Simulation summary

HfSn3SSe7 (P3m1) / r²SCAN+D3(BJ)-ATM+SOC / V/N: 26 Å³ per atom
ZnMoN2 (P-6m2) / DFT (PBEsol) / DOS near EF (about ±0.4 eV): 0.366 states/eV per atom / E − E(P63/mmc ordering): 311.4 meV/atom
La-Pt compound LaPt (P6₃/mmc, No. 194) / DFT (PBEsol) / ΔHf: -1.0 eV atom⁻¹; vs measured: LaPt (Cmcm): formation enthalpy = -199 kJ/mol (298 K, high temperature calorimetry)
Cd₄Hg₃S₆Se (R3m, No. 160) / PET-OMat-S (machine-learned potential) / V/N: 27 Å³ per atom
O3-lithium chromium oxide, +1.6% uniaxial strain along [0001], other dimensions held / r2SCAN meta-GGA (remark: not the ground state) / magnetic moment per atom: 0.8 μ_B/atom
Al4B3N3As4 (R3m) / EV93 / DOS near EF (about ±0.4 eV): 0.206 states/eV per atom
Ru-Pt-Al compound RuPtAl₂ (P4/mmm, No. 123) / DFT (PBEsol) / ΔHf: -0.9 eV atom⁻¹
In₃Al₅P₆As₂ (R3m, No. 160) / PET-OMAD-S (machine-learned potential) / min. optical phonon freq. at Γ (imag. as negative): 31.00 cm^-1
Pd₃NiSn₂Sb₆ (palladium nickel tin antimonide) (R3̄, No. 148), +1.5% biaxial strain in the (10-10) plane / vdW-DF-C09 / DOS near EF (about ±0.4 eV): 0.433 states/eV per atom
Ga-Al-Bi compound GaAlBi₂ (Ama2, No. 40) / MACE-MPA-0 (machine-learned potential) / ΔHf: 0.0 eV atom⁻¹
Ce-Rh-In compound CeRhIn (P6̄2m, No. 189) / SOGGA11 / V/N: 22 Å³ per atom
LiSr2CuO4 (P4/mmm) / RPA@r²SCAN (remark: doubtful: it includes the strain energy of another functional's geometry) / ΔHf: -2.2 eV atom⁻¹
Mg₄SSe₂Te (I4̄2m, No. 121) / r2SCAN meta-GGA / V/N: 27 Å³ per atom
CaYIr2Ga (Imm2) / MACE-MPA-0 (machine-learned potential) / min. optical phonon freq. at Γ (imag. as negative): 72.29 cm^-1
Cu-Pt-Zn compound Cu₃PtZn (C2/c, No. 15) / DFT (PBEsol) / V/N: 13 Å³ per atom
Mg-Pd-Al compound MgPd₅Al₂ (I4/mmm, No. 139) / PET-MAD-S 1.6 (machine-learned potential) / elastic modulus C44: 72.96 GPa / ν (Hill average): 0.311 / longitudinal sound velocity vl (polycrystalline): 4.769 km/s / polycrystalline transverse sound velocity: 2.497 km/s / Debye temperature (elastic): 338.8 K